First-principles data

r2SCAN-D4//ωB97X-D3(BJ) gives the gas-phase ligand exchange IrCl3 + AlI3 → IrCl2I + AlClI2 (remark: not checked against measurements; strong spin-orbit coupling is left out) a reaction enthalpy at 298 K of -63.4 kJ/mol. HSE06-D3(BJ)//r2SCAN+rVV10 predicts that the etch step *Ga + *OH + HCl(g) → *Ga-Cl + H2O(g) (HCl turning OH into H2O) on GaAs(110), with one OH on each top Ga and one H on each top As (1.35 nm² cell) (remark: not checked against measurements; a higher saddle may lie on the way; the saddle covers only a later part of the step; the saddle covers only part of the step; the surface is metastable, as it has a lower form) has a reverse barrier (from the adsorbed products) of 0.61 eV.